Cl migration in bulk Rh | r2SCAN+rVV10 (remark: the same calculation in r2SCAN missed its lab check) | energy barrier for migration of the pair formed by Cl on a Rh site and a Rh vacancy: 2.37 eV